At the ωB97M-V//r2SCAN+rVV10 level, the reaction O-H* + Ru(tmm)(CO)3 → O-Ru(CO)3(tmm·H)* (Ru(tmm)(CO)3 = tricarbonyl(trimethylenemethane)ruthenium) at a full inhibitor layer of (dimethylamino)dimethyl(octyl)silane (bound by SiMe2(nOct)(NMe2) + H* → SiC10H23* + C2H7N; 0.7 per nm²) on SiOCH model surface of methylated a-SiO2 (2.8 Si-CH3/nm², 1.4 OH/nm²) (surface cell area 1.45 nm²) (remark: not checked against measurements; one patch of a glass that a learned potential made; the slab may have a lower form) shows a transition-state level, with the zero of energy at the separated reactants of 2.15 eV, a reaction barrier from the adsorbed state of 2.74 eV, a ΔE‡ shift of the TS level by the inhibitor (inhibited − uninhibited, best site on each) of 1.52 eV and a ΔE_r for forming the adsorbed products from the non-interacting reactants of 1.09 eV.